copper molybdate-III, Sb substituting for Cu (Sb_{Cu}), substitution level 1/4 | GGA-PBEsol (remark: not the ground state) | substitution energy: -2.0 eV
orthorhombic MnFe₃B₄ (Pmm2, orthorhombic), Zn substituting for Fe (Zn_{Fe}) (site 3 of 3), substitution level 1/12 | r2SCAN meta-GGA (remark: doubtful) | substitution energy: 2.2 eV
rhombohedral Ca₂BiSbO₆ (R3, rhombohedral), Pb substituting for Bi (Pb_{Bi}), substitution level 1/4 | PET-OMat-S (machine-learned potential) | substitution energy: 0.7 eV
rhombohedral In₃Ga₂PSb₄ (R3m, rhombohedral), Te substituting for Sb (Te_{Sb}) (site 2 of 4), substitution level 1/16 | HSE06 hybrid DFT (remark: doubtful: it includes the strain energy of another functional's geometry) | substitution energy: 0.0 eV
orthorhombic La₂Zn₃Ga₄Sn (C222, orthorhombic), Al substituting for Ga (Al_{Ga}) (site 2 of 3), substitution level 1/12 | MACE-MPA-0 (machine-learned potential) | substitution energy: 0.2 eV
Ba5Ta4O15 (P-3m1), Hf substituting for Ta (3-fold site), 1 in 4 | r²SCAN-L (remark: doubtful: it includes the strain energy of another functional's geometry) | substitution energy: 1.2 eV
cubic La₂Hf₃O₉ (I23, cubic), In substituting for Hf (In_{Hf}), substitution level 1/6 | DFT-LDA (remark: doubtful: it includes the strain energy of another functional's geometry) | substitution energy: 8.2 eV
Mg3Y3Ir2Al (P31m), Co substituting for Ir, 1 in 6 | HSE06 hybrid DFT (remark: doubtful: it includes the strain energy of another functional's geometry) | substitution energy: 2.7 eV
rhombohedral ZrInSeS (R3m, rhombohedral), W substituting for Zr (W_{Zr}), substitution level 1/7 | GGA-PBEsol | substitution energy: 3.2 eV
tetragonal PtPd₁₂In₃ (P4/mmm, tetragonal), Ag substituting for In (Ag_{In}) (site 1 of 2), substitution level 1/6 | r²SCAN+SOC (remark: doubtful: it includes the strain energy of another functional's geometry) | substitution energy: 1.9 eV
tetragonal Sr₂Cu₃InGe₄ (P-4m2, tetragonal), Hg substituting for In (Hg_{In}), substitution level 1/4 | r2SCAN meta-GGA | substitution energy: 0.5 eV
Ti5Rh (P4/mmm), W substituting for Ti (next to 1 Rh and 12 Ti), 1 in 20 | r2SCAN meta-GGA | substitution energy: 0.2 eV
orthorhombic NaCN₄H₃O (Pmma, orthorhombic), P substituting for C (P_{C}), substitution level 1/4 | SevenNet-l3i5+D3(BJ) (machine-learned potential) | substitution energy: 1.1 eV
GeC (P3m1), Ga substituting for Ge (site 5 of 5), 1 in 15 | LAK (remark: doubtful: it includes the strain energy of another functional's geometry) | substitution energy: 0.9 eV
IrCo2Pt (P4/nmm), Cu substituting for Pt, 1 in 8 | GGA-PBEsol | substitution energy: 0.1 eV
Ta2Si (I4/mcm), Sn substituting for Si, 1 in 8 | r²SCAN+SOC | substitution energy: 3.1 eV
rhombohedral ordered Ga₀.₆₂₅Al₀.₃₇₅As (R3m, rhombohedral), Si substituting for Al (Si_{Al}) (site 2 of 3), substitution level 1/9 | TM (remark: doubtful: it includes the strain energy of another functional's geometry) | substitution energy: 1.7 eV
monoclinic Cd₂Hg₂S₃Te (Pm, monoclinic), Ga substituting for Hg (Ga_{Hg}) (next to 3 S and 1 Te), substitution level 1/8 | HSE06 hybrid DFT (remark: doubtful: it includes the strain energy of another functional's geometry) | substitution energy: 0.0 eV
Ca4Ir (I41/amd), Ru substituting for Ir, 1 in 6 | r2SCAN meta-GGA | substitution energy: 1.7 eV
tetragonal YRh₄Si₂ (P4₂/mnm, tetragonal), Sb substituting for Si (Sb_{Si}), substitution level 1/8 | MACE-MPA-0 (machine-learned potential) | substitution energy: 1.2 eV
orthorhombic scandium(III) sulfide (Fddd, orthorhombic), Te substituting for S (Te_{S}) (site 1 of 2), substitution level 1/24 | r2SCAN meta-GGA | substitution energy: 1.6 eV
monoclinic Ca₂CrTaO₆ (C2/m, monoclinic), Ni substituting for Cr (Ni_{Cr}), substitution level 1/4 | GGA-PBEsol (remark: not the ground state) | substitution energy: 3.2 eV
monoclinic Sc₃NO₃ (P2₁/m, monoclinic), F substituting for O (F_{O}) (site 3 of 3), substitution level 1/12 | HSE06 hybrid DFT (remark: doubtful: it includes the strain energy of another functional's geometry) | substitution energy: 0.8 eV
Pb4Cd2Se3Te3 (Cm), In substituting for Pb (site 2 of 4), 1 in 12 | r²SCAN+SOC (remark: doubtful: it includes the strain energy of another functional's geometry) | substitution energy: 0.2 eV
L12 PtCu₃, Hf substituting for Cu (Hf_{Cu}), substitution level 1/24 | BEEF-vdW (remark: doubtful: it includes the strain energy of another functional's geometry) | substitution energy: -1.9 eV
FeSi2 (P4/mmm), Ca substituting for Fe, 1 in 8 | MACE-MPA-0 (machine-learned potential) | substitution energy: 4.6 eV
L12 CrPt₃, Cd substituting for Pt (Cd_{Pt}), substitution level 1/24 | r2SCAN meta-GGA | substitution energy: 0.1 eV
monoclinic zinc sulfide (Cm, monoclinic), Si substituting for S (Si_{S}) (site 4 of 5), substitution level 1/20 | DFT-LDA (remark: doubtful: it includes the strain energy of another functional's geometry) | substitution energy: 4.4 eV
orthorhombic CaY₂Se₄ (Imma, orthorhombic), Bi substituting for Se (Bi_{Se}) (4-fold site), substitution level 1/32 | optPBE-vdW (remark: doubtful: it includes the strain energy of another functional's geometry) | substitution energy: 3.4 eV
cubic V₆RhPt (Pm-3, cubic), Co substituting for Rh (Co_{Rh}), substitution level 1/4 | HSE06 hybrid DFT | substitution energy: 1.7 eV
Sc5Ga3N8 (P2/m), In substituting for Ga (site 2 of 2), 1 in 6 | r²SCAN+SOC | substitution energy: 0.7 eV
orthorhombic copper germanate, Cl substituting for O (Cl_{O}) (3-fold site), substitution level 1/24 | rVV10 (remark: not the ground state) | substitution energy: 1.1 eV